Simulation summary

We ran r2SCAN+rVV10 on rescaled rev-vdW-DF2 geometries on one In atom filling a single Ti vacancy 1.3 Å beneath the Al-terminated (110) facet of Al$_3$Ti (In displaced from the lattice site after relaxation) (remark: the same calculation in rev-vdW-DF2 missed its lab check on pure metals; not fully relaxed) and found that its ΔE for host + InH$_3$(g) → host with In in place of one Ti + 3/2 H$_2$(g) + Ti(s) is -0.16 eV and its segregation energy relative to the equivalent site 4.0 Å below the surface (negative if this site is favored) is -0.47 eV.

When a single Ni-for-Ta substitution in the uppermost atomic plane of Ta(110) is calculated with rev-vdW-DF2 (remark: this method missed its lab check on pure metals), the E$_{sub}$ (Ni replacing Ta, vs. solid Ta and FM solid Ni) is -0.41 eV and the segregation energy relative to the equivalent site 4.6 Å below the surface (negative if this site is favored) is -0.37 eV.

We ran RPBE on rescaled rev-vdW-DF2 geometries on one Mo atom filling a single Ru vacancy 1.3 Å beneath the Al-terminated (100) facet of RuAl (remark: the same calculation in rev-vdW-DF2 missed its lab check on pure metals) and found that its substitution energy of Mo for Ru relative to bulk Mo and bulk Ru is 1.72 eV and its segregation energy relative to the equivalent site 4.3 Å below the surface (negative if this site is favored) is 0.67 eV.

When substitutional Ag at a site 2.2 Å below the W(110) surface is calculated with BEEF-vdW on rescaled rev-vdW-DF2 geometries (remark: the same calculation in rev-vdW-DF2 missed its lab check on pure metals), the substitution energy of Ag for W relative to bulk Ag and bulk W is 2.59 eV and the segregation energy relative to the equivalent site 4.4 Å below the surface (negative if this site is favored) is -0.01 eV.